DFT results

monoclinic NaGaCr2O8 (C2/m, No. 12)
functional: DFT-r2SCAN
vibrational free energy (50 K): 76 meV/atom
vibrational free energy (100 K): 74 meV/atom
vibrational free energy (200 K): 65 meV/atom
vibrational free energy (298 K): 48 meV/atom
vibrational free energy (600 K): -38 meV/atom
vibrational free energy (1000 K): -206 meV/atom

CsNaHfO3 (Cmcm)
functional: DFT-r2SCAN
vibrational free energy (50 K): 50 meV/atom
vibrational free energy (100 K): 46 meV/atom
vibrational free energy (200 K): 30 meV/atom
vibrational free energy (298 K): 6 meV/atom
vibrational free energy (600 K): -109 meV/atom
vibrational free energy (1000 K): -318 meV/atom

3R-copper gallium oxide
functional: DFT-r2SCAN
vibrational free energy (50 K): 65 meV/atom
vibrational free energy (100 K): 63 meV/atom
vibrational free energy (200 K): 53 meV/atom
vibrational free energy (298 K): 36 meV/atom
vibrational free energy (600 K): -53 meV/atom
vibrational free energy (1000 K): -227 meV/atom

Mg(HSeO3)2 (P21/c)
functional: DFT-r2SCAN
vibrational free energy (50 K): 112 meV/atom
vibrational free energy (100 K): 110 meV/atom
vibrational free energy (200 K): 101 meV/atom
vibrational free energy (298 K): 86 meV/atom
vibrational free energy (600 K): 9 meV/atom
vibrational free energy (1000 K): -142 meV/atom

monoclinic FeNbO4 (iron(III) niobate) (C2/m, No. 12)
functional: r²SCAN+U
vibrational free energy (50 K): 69 meV/atom
vibrational free energy (100 K): 68 meV/atom
vibrational free energy (200 K): 60 meV/atom
vibrational free energy (298 K): 45 meV/atom
vibrational free energy (600 K): -37 meV/atom
vibrational free energy (1000 K): -201 meV/atom

H-type lanthanum disilicate
functional: DFT-r2SCAN
vibrational free energy (50 K): 80 meV/atom
vibrational free energy (100 K): 78 meV/atom
vibrational free energy (200 K): 69 meV/atom
vibrational free energy (298 K): 53 meV/atom
vibrational free energy (600 K): -29 meV/atom
vibrational free energy (1000 K): -191 meV/atom

monoclinic samarium phosphate
functional: DFT-r2SCAN
vibrational free energy (50 K): 88 meV/atom
vibrational free energy (100 K): 86 meV/atom
vibrational free energy (200 K): 78 meV/atom
vibrational free energy (298 K): 63 meV/atom
vibrational free energy (600 K): -14 meV/atom
vibrational free energy (1000 K): -168 meV/atom

tetragonal MgFeAlO4 (P4122, No. 91)
functional: r²SCAN+U
vibrational free energy (50 K): 78 meV/atom
vibrational free energy (100 K): 78 meV/atom
vibrational free energy (200 K): 73 meV/atom
vibrational free energy (298 K): 62 meV/atom
vibrational free energy (600 K): -5 meV/atom
vibrational free energy (1000 K): -149 meV/atom

tetragonal BaMgBiF (P4/nmm, No. 129)
functional: r²SCAN+rVV10
vibrational free energy (50 K): 26 meV/atom
vibrational free energy (100 K): 21 meV/atom
vibrational free energy (200 K): -3 meV/atom
vibrational free energy (298 K): -37 meV/atom
vibrational free energy (600 K): -187 meV/atom
vibrational free energy (1000 K): -445 meV/atom

monoclinic Bi2(SeO3)3 (bismuth selenite) (P21/c, No. 14)
functional: DFT-r2SCAN
vibrational free energy (50 K): 60 meV/atom
vibrational free energy (100 K): 57 meV/atom
vibrational free energy (200 K): 42 meV/atom
vibrational free energy (298 K): 20 meV/atom
vibrational free energy (600 K): -85 meV/atom
vibrational free energy (1000 K): -281 meV/atom

K3OI (Pm-3m)
functional: r²SCAN+rVV10
vibrational free energy (50 K): 23 meV/atom
vibrational free energy (100 K): 16 meV/atom
vibrational free energy (200 K): -10 meV/atom
vibrational free energy (298 K): -48 meV/atom
vibrational free energy (600 K): -208 meV/atom
vibrational free energy (1000 K): -479 meV/atom

monoclinic Y2Ag2Se3S (Cm, No. 8)
functional: DFT-r2SCAN
vibrational free energy (50 K): 23 meV/atom
vibrational free energy (100 K): 17 meV/atom
vibrational free energy (200 K): -8 meV/atom
vibrational free energy (298 K): -45 meV/atom
vibrational free energy (600 K): -202 meV/atom
vibrational free energy (1000 K): -470 meV/atom